Computed values

When a neutral Ge vacancy (VGe) (next to 3 C) in Ge3C (P3m1) (periodic cell with 36 atoms) is calculated with TPSS, the density of states within about 0.4 eV of the Fermi level is 0.194 states/eV per atom.

When Sb-site Pb (PbSb) in barium platinum antimonide (BaPtSb) (P-6m2) (substituted fraction x = 1/8) is calculated with DFT-PBEsol (remark: doubtful), the density of states within about 0.4 eV of the Fermi level is 0.602 states/eV per atom.

We ran DFT-r2SCAN on a neutral Bi vacancy (VBi) in Bi-Cu compound BiCu (P6_3/mmc) (periodic cell with 32 atoms) (remark: doubtful) and found that its density of states within about 0.4 eV of the Fermi level is 0.385 states/eV per atom.

When La2HgCuSb4 (P-4m2) is calculated with DFT-PBEsol (remark: doubtful), the density of states within about 0.4 eV of the Fermi level is 0.226 states/eV per atom.